First-principles data

DFT (r2SCAN) gives Pt2InGaSi2 [#11] ((2,2) superlattice) an avg. distance from Ga to its 10 NNs of 2.852 angstrom and an avg. distance from In to its 10 NNs of 2.914 angstrom.